Calculated properties

Calculations on tetragonal Hf₂N₅Ti₂V in I4mm with RPBE yield a density of states within about 0.2 eV of the Fermi energy of 0.494 states/eV per atom, a spin polarization near EF of 14.04 % and a max. atomic spin moment ms of 0.589 Bohr magnetons.

With PBE+D3(BJ), we obtain for trigonal Te₂Zr in P-3m1 (at p = 3 GPa) a density of states within about 0.2 eV of the Fermi energy of 0.360 states/eV per atom, a mean magnitude of the group velocity on the Fermi surface of 5.820 10⁵ m/s, a Voigt–Reuss–Hill shear modulus of 34.33 GPa, a VRH Young's modulus of 84.59 GPa, an elastic stiffness coefficient c11 of 93.98 GPa and an elastic stiffness coefficient c12 of 24.35 GPa.